Calculated properties

Calculations on ordered Ba0.5Sr0.5RuO3 (P63/mmc, hexagonal) with TPSS yield a density of states within about 0.4 eV of the Fermi energy of 0.601 states/eV per atom.
Calculations on CuIn2Bi2 (C2/c) with r²SCAN+SOC yield a density of states within about 0.4 eV of the Fermi energy of 0.379 states/eV per atom.
Calculations on the (101) surface of ThAsS (P4/nmm, tetragonal) (7.2 Å slab) with SG4 yield a density of states within about 0.2 eV of the Fermi energy of 0.487 states/eV per atom.
Calculations on the (11-20) surface of In5Te2SeS2 (R-3m) (8.3 Å film) with r²SCAN+SOC yield a vacuum work function of 4.36 eV.
Calculations on the point defect P_Bi in GeBi2Te4 (R-3m, rhombohedral) (1/8 substitution) with rVV10 yield a substitution energy of 1.13 eV.
With DFT-r2SCAN, we obtain for Ni4Au2CuAg2 (C2/m) an average bond length from Ag to its 12 closest atoms of 2.761 angstrom and an average bond length from Cu to its 12 closest atoms of 2.617 angstrom.
Calculations on ordered Si1.5Ge0.5C (P2, monoclinic) with optB88-vdW (remark: doubtful: the average over energy may be far from the value at the Fermi level itself, and can even change the other way) yield a density of states within about 0.4 eV of the Fermi energy of 0.097 states/eV per atom.
Calculations on the (100) surface of ZrRhAu (I4mm) (8.5 Å film) with DFT-PBEsol yield a computed VBM–CBM gap of 0.00 eV.
With MS0, we obtain for a neutral Ar interstitial in CsAlTe3 (P21/c) (40-atom cell, from the pure elements) (remark: doubtful: it includes the strain energy of another functional's geometry) a formation energy E_f of 0.81 eV.
With DFT-r2SCAN, we obtain for B2AsP (P-4m2) a BP–BAs mixing energy (F-43m endmembers as reference) of 15.95 meV atom⁻¹.
Calculations on Ag2HPS4 (P1) with DFT-PBEsol yield a cell volume per atom of 18.8 Å³ per atom.
Calculations on the (101) surface of Ti5AlSn2 (I4/mcm) (11.5 Å film) with DFT (LDA) (remark: doubtful: it includes the strain energy of another functional's geometry) yield a surface energy of 1.94 J/m².
Calculations on the (001) surface of Hf2Ta3 (C2/m, monoclinic) (8.7 Å slab) with DFT-PBEsol yield a surface energy of 2.26 J/m².
With DFT (LDA), we obtain for Sb substituting for Se in CsHSe (R3m) (1 in 16) (remark: doubtful: the run may have ended in a false, metastable or unconverged electronic or spin state) a computed energy separation between the highest filled and lowest empty states of 0.000 eV.
With DFT (LDA), we obtain for TiSnPtSe6 (P312, trigonal) (remark: doubtful: it relaxed to a cell whose proportions differ from the given one's by over 8%) a highest phonon frequency at q = 0 for the cell used in the calculation of 236.2 cm^-1.
Calculations on normal spinel NiAl2O4 with DFT (LDA) yield a density of states within about 0.4 eV of the Fermi energy of 0.451 states/eV per atom, a spin polarization near EF of -99.64 % and a maximum local spin moment of 1.583 Bohr magnetons.